First-principles data

| Formula | Symmetry | Theory | Mean atomic volume [Å³ per atom] |
|---|---|---|---|
| CuInSn | No. 216 | r2SCAN | 21.3 |
| PdAuCu4Al6 | I4/mmm | SevenNet-l3i5 (machine-learned potential) | 14.1 |